Crystal	System	Functional	Remark	(0/-1) charge transition level above the VBM of amorphous In3GaZn2O8 [eV]	E_CBM(a-In3GaZn2O8) − ε(0/-1) [eV]	(0/-1) charge transition level above the VBM of amorphous HfO2 [eV]	E_CBM(a-HfO2) − ε(0/-1) [eV]	(-1/-2) charge transition level above the VBM of amorphous In3GaZn2O8 [eV]	E_CBM(a-In3GaZn2O8) − ε(-1/-2) [eV]
Zn substituting for Hf near the a-HfO2/a-In3GaZn2O8 interface	interface 2, depth 5.8 Å into a-HfO2, 6 oxygen neighbors	hybrid DFT (HSE06)	one site in one model; a metastable level; this method missed its lab check	1.42	0.84	1.33	4.23	1.17	1.09